First-principles data

According to DFT (r2SCAN), vacancy-assisted diffusion of substitutional lithium on zinc sites in cubic ZnS (path: the lowest for long-range travel, charge -3) (remark: the pair may not be bound; not checked against measurements) has an E_m(ΔV/V_0 = -1.5%, hydrostatic strain) of 1.179 eV, an E_m(ΔV/V_0 = +1.5%, hydrostatic strain) of 1.199 eV, a minimum hopping barrier among orientations at ε_biaxial = -2% in the (001) plane of 1.038 eV, a minimum hopping barrier among orientations at ε_biaxial = +2% in the (001) plane of 1.110 eV, a migration energy at -1% strain under uniaxial stress along [110], most favorable orientation of 1.141 eV and a migration energy at +1% strain under uniaxial stress along [110], most favorable orientation of 1.173 eV.